Computed values

crystal, symmetry, case, theory, remark, result
MgYAuGa, F-43m, -, DFT-r2SCAN, -, density of states N(E) averaged over approximately EF ± 0.2 eV 0.285 states/eV per atom; mean carrier speed at the Fermi energy 9.593 10⁵ m/s; free-carrier plasma energy averaged over all directions 5.946 eV; direction-averaged ρλ 13.84 10⁻¹⁶ Ω m²
W3Cu, Pm-3n, -, DFT-PBEsol, -, density of states N(E) averaged over approximately EF ± 0.2 eV 0.755 states/eV per atom
NiCu₃Mg₂, "P3̄m1, #164", at the lattice parameters of NiCu₃Al₂, DFT-HSE06, -, density of states N(E) averaged over approximately EF ± 0.2 eV 0.328 states/eV per atom
Zn₅Pb, "R32, #155", -, DFT-PBEsol, -, density of states N(E) averaged over approximately EF ± 0.2 eV 0.259 states/eV per atom; C11 76.28 GPa; C12 79.05 GPa; C13 45.98 GPa; C33 60.47 GPa; C44 9.78 GPa
MgCo, P4/mmm, -, DFT-HSE06, -, density of states N(E) averaged over approximately EF ± 0.2 eV 0.376 states/eV per atom; spin polarisation in the vicinity of the Fermi level -26.72 %; largest local magnetic moment (spin contribution) 1.887 Bohr magnetons
ZrTa₂W, "P4/mmm, #123", -, DFT-HSE06, -, density of states N(E) averaged over approximately EF ± 0.2 eV 1.048 states/eV per atom; mean carrier speed at the Fermi energy 4.638 10⁵ m/s
VMoSi3Ge, Cm, +3% biaxial strain in the (100) plane, optB88-vdW, -, density of states N(E) averaged over approximately EF ± 0.2 eV 0.384 states/eV per atom
Ag₄SnSb, "C2/m, #12", -, DFT-PBEsol, "doubtful: the cells may differ in a second way, such as a distortion that only some of them made, so their differences needn't come from the stated change", density of states N(E) averaged over approximately EF ± 0.2 eV 0.252 states/eV per atom; free-carrier plasma energy averaged over all directions 5.480 eV; direction-averaged ρλ 16.46 10⁻¹⁶ Ω m²
VPtGe, P21/m, -, LDA+SOC, -, density of states N(E) averaged over approximately EF ± 0.2 eV 0.541 states/eV per atom
PtGaAgZn, "P4mm, #99", -, rSCAN, -, density of states N(E) averaged over approximately EF ± 0.2 eV 0.313 states/eV per atom
Ti₄NiAg, "Cmmm, #65", at the lattice parameters of Ti₄PdAg, DFT-PBEsol, -, density of states N(E) averaged over approximately EF ± 0.2 eV 0.681 states/eV per atom
AuPd₄, "I4/mmm, #139", -, DFT-PBEsol, -, density of states N(E) averaged over approximately EF ± 0.2 eV 1.252 states/eV per atom
Ta2V4CN2, C2, on the lattice of Ta2Nb4CN2, BEEF-vdW, -, density of states N(E) averaged over approximately EF ± 0.2 eV 0.616 states/eV per atom
MgPd2, Fd-3m, -, DFT-PBEsol, doubtful, density of states N(E) averaged over approximately EF ± 0.2 eV 0.573 states/eV per atom
HfZrCoNi, "Amm2, #38", -1% (001) biaxial strain, DFT-r2SCAN, -, density of states N(E) averaged over approximately EF ± 0.2 eV 0.766 states/eV per atom; mean carrier speed at the Fermi energy 3.020 10⁵ m/s; E_strain 1.621 meV/atom; average in-plane stress (tensile positive) -1.746 GPa
AgCuZnPbSe4, I-4, -, LAK, -, density of states N(E) averaged over approximately EF ± 0.2 eV 0.218 states/eV per atom